Calculated properties

Compound, System, Functional, Remark, Shortest distance from the molecule's Cl to an inhibitor's H [Å], Height of the precursor's Mo above the undisturbed layer's top heavy atom [Å], Net Bader charge of the adsorbed molecule [e]
bare TiN(100), "MoOCl4 adsorbed on a full inhibitor layer of butanethiol (bound by BuSH → C4H9S* + ½ H2; 5.6 per nm²), less one molecule per cell,, 1.78 nm² cell", r2SCAN+rVV10, "it binds more strongly between the inhibitors; the adsorbed precursor is ionized, so this holds only at about one per cell; the reference layer relaxed to a lower form", 2.68, 1.4, -0.64